{"formula": "Cs2GaNpBr6", "sg": "C2/m", "xc": "r²SCAN+rVV10", "mean atomic volume [Å3/atom]": 39}
{"formula": "monoclinic RbNaMgBr4", "sg": "#11", "xc": "r²SCAN+rVV10", "computed E_g (direct) [eV]": 4.69}
{"formula": "Ag4AuGa", "sg": "Amm2", "xc": "DFT-r2SCAN", "average Bader charge of Ag [e]": 0.02, "average Bader charge of Au [e]": -0.30, "average Bader charge of Ga [e]": 0.21}
{"formula": "cubic Co3FeS4", "sg": "#215", "xc": "DFT-r2SCAN", "V_zz at the Co nucleus [×10²¹ V/m²]": -0.78, "asymmetry parameter of the electric field gradient at Co": 0.00, "Co quadrupolar coupling constant C_Q (absolute value) [MHz]": 7.91, "position of the highest-frequency peak in the cobalt NQR spectrum [MHz]": 1.69, "V_zz at the Fe nucleus [×10²¹ V/m²]": 0.00, "V_zz at the S nucleus [×10²¹ V/m²]": -0.08}